Calculated properties

formula	space group	case	functional	remark	result
CaCdF4	R-3m	Au substituting for Ca, 1 in 4	MACE-MPA-0 (machine-learned potential)	-	substitution energy 10.0 eV
YSc2Al3N6	Cm	-	SCAN	doubtful: it includes the strain energy of another functional's geometry	E_f -1.6 eV atom⁻¹
WTiSi2	P-6m2	(010) surface, 5.9 Å film	r2SCAN	-	work function 3.8 eV
TaNbP2	Pc	-	r2SCAN	-	minimum nearest-neighbour distance 2.531 Å